Computed values

- a-GaZnO (Ga:Zn = 1:2), Zn atom (neighbours O at 1.92, 1.97, 1.97 and 2.12 Å; nearest metal Ga at 2.79 Å), defect-free, quenched sample 6: r2SCAN ΔSCF (remark: not checked against measurements; a learned potential made the glass) Zn 2p core-level shift (CLS) from the mean Zn binding energy in the pristine film -0.07 eV
- AsGa, Ga-site Ag, net spin 1 μB at charge -1 and 0 μB at charge -2: r2SCAN (remark: such values missed their lab check) luminescence band width at 0 K for capture of an electron by the defect with charge -1 0.09 eV, emission FWHM at 0 K for hole capture in charge state -2 0.07 eV
- sapphire (Al2O3), vacancy–Ca complex (V_Al–Ca_Al), in its lowest form at each charge: HSE06 (remark: the supercell may bias an open shell's anisotropy; not checked against measurements) ΔE^f (q = -3, E_F = E_v, hydrostatic, ΔV/V_0 = -1.5%) 438 meV, ΔE^f (q = -3, E_F = E_v, hydrostatic, ΔV/V_0 = +1.5%) -452 meV, E_form(ε_biax = -2%) − E_form(ε_biax = 0), (001) plane, q = -3, E_F = E_V 476 meV, E_form(ε_biax = +2%) − E_form(ε_biax = 0), (001) plane, q = -3, E_F = E_V -1282 meV, strain-induced shift in formation energy for the lowest-energy defect orientation, uniaxial stress along [100], -1% strain, q = -3, E_F = E_VBM 19 meV, strain-induced shift in formation energy for the lowest-energy defect orientation, uniaxial stress along [100], +1% strain, q = -3, E_F = E_VBM -273 meV
- regular Si-O bond near the HfO2(100) (orthorhombic)/SiO2 (amorphous) interface, 0.6 Å into the amorphous SiO2 from interface 1, total charge 0, reaction: Si-O + H2 → Si-H + H-O: r2SCAN+rVV10 (remark: one path at one site in one model; may include a change elsewhere in the stack; not checked against measurements) forward activation energy 2.85 eV, back-reaction barrier, E_b,rev 0.56 eV, ΔE_rxn 2.29 eV
- F-terminated Ge(111) (one F per surface Ge atom), etch step H(g) → H (on the site's neighbour Ge), with the surface's Ge-Ge parted (the first reaction of H• near the Ge-Ge back bond of (*Ge)3GeF), 1.25 nm² cell: rev-vdW-DF2//r2SCAN+rVV10 (remark: not checked against measurements; a state is metallic, and so sensitive to the k-mesh; a structure isn't fully relaxed) energy of reaction (infinitely separated reactants to product) -1.31 eV
- 4H-CSi, N–Mg complex (N_C–Mg_Si), in its lowest form at each charge: r2SCAN (remark: not checked against measurements) relaxation volume for q = +1, E_F at the VBM 4.2 Å³, ΔV_rel (q = +1, E_F = E_C) 4.6 Å³, dE_f/dε_∥ ((001) biaxial strain, tension positive, charge state +1, E_F = E_VBM) -186 meV/%, dE_f/dε for uniaxial stress ∥ [100] (ε > 0 in tension, q = +1, E_F = E_VBM, min. over orientations) -99 meV/%, maximum strain derivative of the defect formation energy over orientations, uniaxial tension along [100], charge state +1, Fermi level at the VBM -27 meV/%
- amorphous In-Ga-Zn oxide (In:Ga:Zn = 1:3:2), Ga atom (bonded to 4 O; 3.74 Å from the defect) at an O vacancy (charge +2; the missing O was bonded to 2 Ga and 1 Zn; nearest metals Ga at 1.9 Å, Zn at 2.1 Å, Ga at 2.6 Å, Ga at 3.2 Å and Zn at 3.3 Å): HSE06 on r2SCAN geometries (remark: such values missed their lab check; a learned potential made the glass) quadrupole interaction constant C_Q of the ⁷¹Ga nucleus 18.3 MHz
- β-Si3N4(0001) with NH2 and NH coverages of 6.0 and 6.0 nm⁻², band of the twist of CH2 bonded to C and N (the higher in wavenumber of 2 such; one mode per cell) at the reacting site before the step N-Hf(NH2)(NEtMe)2* + NH3 → N-Hf(NH2)2(NEtMe)* + HNEtMe (earlier: Hf(NEtMe)4 binds at N-H and loses NEtMe as HNEtMe, then NH3 replaces the grafted group's NEtMe with NH2, releasing HNEtMe), 1.5 nm² cell: r2SCAN+rVV10 (remark: such values missed their lab check in r2SCAN+rVV10) harmonic normal-mode frequency 1331 cm-1
- extra hydrogen atom in an interstitial position near the boundary between Al2O3 (amorphous) and MoS2 (monolayer), 0.1 Å into the monolayer MoS2 from interface 2, bonded to 1 O at charge +1, bonded to 1 Al at charge -1, Fermi level at the VBM of monolayer MoS2, against H2 molecules: HISS (remark: one site in one model; includes a wider rearrangement of the stack; not converged with the cell's size; not checked against measurements) ΔE_f, charge state 0 0.35 eV
- In-Ga-Zn oxide (amorphous, 1:4:1 metal atomic ratio), O atom (bonded to 3 Ga and 1 Zn; 3.46 Å from the defect) at interstitial H (charge -1; as a hydroxyl; nearest metals Ga at 2.4 Å, In at 2.4 Å, Ga at 2.5 Å, Zn at 2.6 Å and Ga at 2.7 Å): LAK on r2SCAN geometries (remark: such values missed their lab check; a learned potential made the glass; metals trap two of the electrons, and in HSE06 such forms are almost never as stable as charge +1) electric quadrupole coupling constant C_Q of the O-17 nucleus -3.38 MHz
- gaseous MeOH, name: methanol: binary-encounter-Bethe (BEB) theory on G0W0 levels//ωB97X-D3(BJ) (remark: not checked against measurements) total ionization cross section at an incident electron energy of 12 eV 0.0574 Å², total ionization cross section at an incident electron energy of 15 eV 0.387 Å², total ionization cross section at an incident electron energy of 20 eV 1.38 Å², total ionization cross section at an incident electron energy of 30 eV 3.05 Å², total ionization cross section at an incident electron energy of 50 eV 4.62 Å², total ionization cross section at an incident electron energy of 70 eV 5.08 Å²
- an extra W atom in organosilicate glass (SiCOH) with one methyl group to each Si, charge 0, mean over cells' lowest sites: r2SCAN (remark: not checked against measurements; the glass is a bond-switching model) solution energy referenced to bulk W 4.83 eV, solution energy relative to a free tungsten atom -3.10 eV